First-principles data

When SrSi4O9 in C2 is calculated with DFT-r2SCAN, the energy of formation is -3.07 eV/atom. When Fe4Pt3Au in P4/mmm, no. 123 is calculated with DFT-r2SCAN, the net moment is 1.74 μB/atom. We ran r2SCAN+rVV10 on K2Ta3Ru8In2Sn5 in P-4m2, no. 115 and found that its density is 8.29 g/cm³, its energy above competing phases is 61 meV/atom, its cohesive energy is 5.45 eV/atom and its states at Fermi level is 0.34 per eV per atom. When Ti8Al2Pb3N4 in Pm, no. 6 is calculated with DFT-r2SCAN, the density is 7.26 g/cm³, the energy above competing phases is 93 meV/atom, the cohesive energy is 5.28 eV/atom and the states at Fermi level is 0.55 per eV per atom. We ran DFT-HSE06 on VS in Pmmn, no. 59 and found that its calculated least direct gap is 2.42 eV. When Pt13B2 in P-1 is calculated with DFT-r2SCAN, the net moment is 0.00 μB/atom. We ran DFT-r2SCAN on La2SiSb in Cmcm, no. 63 and found that its bulk modulus is 54 GPa. We ran r2SCAN+U on CuMg4O5 in C2/m and found that its energy of formation is -2.57 eV/atom. When Ta3Ru in Immm, no. 71 is calculated with DFT-r2SCAN, the shear modulus is 95 GPa and the Young's modulus is 251 GPa. We ran the study of doping limits (r2SCAN, against HSE06's band edges) on ScInS2 in R-3m, no. 166 and found that its p-type doping limit above the valence-band top is -0.25 eV and its n-type doping limit below the conduction-band bottom is 0.71 eV. When Ce3Ru2ZnN in Fd-3m is calculated with DFT-PBEsol, the shear modulus is 28 GPa and the Young's modulus is 77 GPa. When IrAsTe in P213, no. 198 is calculated with r2SCAN+rVV10, the volume is 19.7 Å³/atom. When LiCu3Co6O12 in P-31m, no. 162 is calculated with DFT-r2SCAN, the shear modulus is 50 GPa and the Young's modulus is 130 GPa. When TaAl2B4 in R-3m, no. 166 is calculated with DFT-r2SCAN, the density is 6.63 g/cm³, the cohesive energy is 5.96 eV/atom and the states at Fermi level is 0.185 per eV per atom. We ran DFT-r2SCAN on the Pd4Sn (10-14) surface in R-3m, no. 166 and found that its surface energy is 1.36 J/m2. When Li on the Zn site in ordered ZnIn0.875Al0.125S2Cl in P2, no. 3 is calculated with the study of a defect in DD-RSH-CAM (on r2SCAN's structures), the defect's acceptor level by DD-RSH-CAM, above the valence-band top is 0.90 eV and the defect's deepest level by DD-RSH-CAM, from the nearer band edge is 0.90 eV. We ran DFT-HSE06 on Bi2BeV2O9 in Cmc21, no. 36 and found that its calculated band gap is 2.05 eV. We ran DFT-r2SCAN on Sr3Rh2 in R-3, no. 148 and found that its volume is 29.4 Å³/atom. We ran r2SCAN+rVV10 on BaMg2Pt in Cmcm, no. 63 and found that its energy of formation is -0.59 eV/atom. We ran DFT-r2SCAN on ScPd5Sn in P4/mmm, no. 123 and found that its bulk modulus is 146 GPa. When the (01-18) surface of ScHf2Ti6N9 in R-3m is calculated with DFT-r2SCAN, the work function is 3.26 eV. When CrV3O9 in P63/mmc, no. 194 is calculated with DFT-r2SCAN, the density is 2.32 g/cm³, the energy above competing phases is 28 meV/atom and the cohesive energy is 5.79 eV/atom. When interstitial H in NdAlO3 in R-3c is calculated with DFT-r2SCAN (remark: 4f moments left out), the volume that one added H atom takes up is 3.8 Å³ and the change of the cell's net moment with one H atom added is 0.00 μB. We ran DFT-r2SCAN on the Li4Sc3Zr7Ir8Cu3Sn6Sb4 (100) surface in Cm, no. 8 (remark: may be polar) and found that its surface energy is 1.53 J/m2.